When the reaction Si-C + H2 → Si-H + H-C of one molecule with one Si-C bond in hydrogenated amorphous silicon carbonitride (SiCN:H) with 21% H (modelled as Si46N32C26H28) (at one 1.9 Å bond picked for a low product, with the attacked Si bonded to 2 N and 2 C, and the leaving C to 3 Si at angles of 110° and 117° to the bond) is calculated with PBE0-D3(BJ) on r2SCAN+rVV10 geometries (remark: not checked against measurements; the glass is a bond-switching model; this glass's gap and easiest reactions may be those of defects), the ΔE(free molecule + empty glass → pre-reaction complex) is 0.65 eV. When a La–Y defect pair (LaZr–YZr) in monoclinic zirconia in P21/c (minimum-energy configuration at every charge state) is calculated with r2SCAN (remark: the pair may not be bound; not checked against measurements), the lowest principal value of the defect elastic dipole, q = -2, Fermi energy at the valence-band maximum (expansion positive) is 18.1 eV, the middle principal elastic dipole moment at charge -2, Fermi level at VBM (sign convention: positive expands the crystal) is 27.7 eV and the elastic dipole tensor, max. principal value (q = -2, E_F at VBM, > 0 for expansion) is 33.0 eV. When titanium trialuminide in I4/mmm (tI8 D0₂₂, shear loading on (001) toward [010], all other stresses relaxed) is calculated with RPBE (remark: not checked against measurements), the critical engineering shear strain at the stress peak is 22.8 %. When a Si dangling bond (backed by three Si, a centre of the Pb family) with Sb in place of the Si near the interface of SiO2 on Si(001) (model 3) (0.9 Å into the Si from interface 1) is calculated with r2SCAN (remark: one site in one model; not checked against measurements), the passivation reaction energy (negative if exothermic) exchanging atoms with rhombohedral Sb and Si (Fermi level at mid-gap of Si) is -0.91 eV. When a substrate-free film of 6 cation layers cut parallel to (001) from crystalline GeO2 of the α-PbO2 structure type (Pbcn) (pristine surface, indexed using lattice parameters 4.3, 5.3 and 4.8 Å) is calculated with one-shot HSE06 on r2SCAN+rVV10 orbitals and geometries (remark: this method missed its lab check; the k-mesh can miss a band edge), the bulk-referenced ionization potential (average of the two surfaces) is 9.92 eV. We ran r2SCAN on a vacancy–H defect pair (v_{Se}–H_{i}) in zinc-blende ZnSe in F-43m (charge -1, C2v symmetry, local vibrational mode: the highest of 3, an asymmetric Zn-H-Zn stretch) (remark: the cell may be too small; rough, as the stretch pulls hard on its neighbours) and found that its vibrational frequency in the harmonic approximation is 1398 cm-1, its harmonic vibrational frequency (64-site supercell, single k-point) is 1406 cm-1 and its harmonic frequency with the defect's H replaced by D is 992 cm-1. When the reaction CoCl2(py)* + 2 H* (on O) → Co vacancy holding 2 H + CoCl2(py)(g) (py = pyridine) at a top Co atom (originally bonded to 5 O) on bare (100) facet of CoO (cell area 1.42 nm²) is calculated with HSE06-D3(BJ)//r2SCAN+rVV10 (remark: not checked against measurements; a structure isn't fully relaxed), the energy change on desorption of the etch product is 3.19 eV. We ran r2SCAN on HSE06 geometries on a C substitutional on O (CO) in hexagonal lanthanum oxide (charge 0, spin 1, on the O site with 6 La at a mean 2.73 Å, about C2h symmetry, nucleus: O with 4 La at 2.37 to 2.43 Å, 3.14 Å from the atom with the most spin, mean of 4 alike) and found that its ¹⁷O quadrupolar coupling constant C_Q is -0.45 MHz and its local spin population from Voronoi analysis is 0.026 electrons. We ran r2SCAN-D4/SMD//B3LYP-D4 with 12 explicit outer waters on aqueous [PtCl2(OH)2(H2O)2] + 2 e⁻ ⇌ [PtCl2(OH)2]²⁻ + 2 H2O (remark: the method's mean absolute error on like measurements is 0.30 V) and found that its standard half-cell reduction potential versus SHE is 0.53 V. We ran binary-encounter-Bethe (BEB) theory on G0W0 levels//ωB97X-D3(BJ) on gaseous BOF2 (name: difluorooxoboron) (remark: this method missed its lab check) and found that its peak electron-impact TICS is 5.03 Å². We ran PBEsol on HSE06 geometries on a Sr–Ta defect pair (SrHf–TaHf) in ferroelectric orthorhombic hafnium oxide (charge -2, spin 1/2, about C1 symmetry, nucleus: Sr with 8 O at 2.27 to 3.05 Å, part of the defect, 3.7 Å from the atom with the most spin) (remark: the electron may be partly the host's own; the isotropic part lacks core polarization) and found that its isotropic HFC of ⁸⁷Sr is -0.08 MHz and its ⁸⁷Sr anisotropic hyperfine coupling b (A∥ = a + 2b) is -0.10 MHz. We ran rev-vdW-DF2 on the reaction SiH3Cl* → SiH2Cl* + H* on Ni/Si-terminated NiSi(111) precovered with 1.7 CH2CHCH2 per nm² (1.16 nm² cell) (remark: not checked against measurements) and found that its Δ_rE for separately adsorbed species is -1.11 eV.